Simulation summary

ZnSiO₃ ilmenite, +3.6% uniaxial deformation along [0001], cell otherwise fixed | SOGGA (remark: doubtful) | harmonic mean of the directional hole effective masses 1.754 m_0
trigonal Mg₂GeS₄ (P3̄m1) | TASK | harmonic mean of the directional hole effective masses 2.409 m_0
CsGeTaS5 (P-1), at 3 GPa | r2SCAN meta-GGA (remark: doubtful) | harmonic mean of the directional hole effective masses 0.636 m_0
rhombohedral KNaSr₂Cl₆ (R3), ε_[112̄0] = +0.75%, uniaxial | PBEsol+D3(BJ) (remark: doubtful) | harmonic mean of the directional hole effective masses 1.775 m_0
orthorhombic AgHgSI (Pmma), (001)-plane biaxial strain: +1.6% | DFT-LDA | harmonic mean of the directional hole effective masses 1.228 m_0
orthorhombic ScSeF (Pmmn) | r2SCAN+D3(BJ) (remark: doubtful) | harmonic mean of the directional hole effective masses 0.476 m_0
Pb2AlNbO6 (Fm-3m), +2.4% uniaxial strain along [110], other dimensions held | GLLB-SC | harmonic mean of the directional hole effective masses 0.520 m_0
hexagonal BaAlBO₃F₂ (P6₃/m) | r2SCAN meta-GGA (remark: doubtful) | harmonic mean of the directional hole effective masses 4.880 m_0
orthorhombic CH₃Cl₃Sn (Pnma), shear strain of +3.6% between the [001] and [010] directions | PBEsol+D3(BJ) (remark: doubtful) | harmonic mean of the directional hole effective masses 1.742 m_0
S (P21/c), at 8 GPa | rev-vdW-DF2 (remark: doubtful) | harmonic mean of the directional hole effective masses 1.135 m_0
2H-ScCuO₂, ε_[0001] = -0.75%, uniaxial | DFT (PBEsol) (remark: doubtful) | harmonic mean of the directional hole effective masses 2.049 m_0
monoclinic ZrMoWO₈ (Cm) | DFT-LDA (remark: doubtful) | harmonic mean of the directional hole effective masses 1.940 m_0
orthorhombic SbNO (I2₁2₁2₁), ε_[001] = -1.5%, uniaxial | HLE17 | harmonic mean of the directional hole effective masses 4.762 m_0
rhombohedral KInSe₂ (R3̄m) | PBEsol+D3(BJ) | harmonic mean of the directional hole effective masses 0.531 m_0
triclinic In₄Hf₂SnO₁₂ (P1) | MGGAC (remark: doubtful) | harmonic mean of the directional hole effective masses 2.783 m_0
tetragonal CsRbNiH₄ (I4̄m2) | DFT (PBEsol) (remark: doubtful) | harmonic mean of the directional hole effective masses 8.106 m_0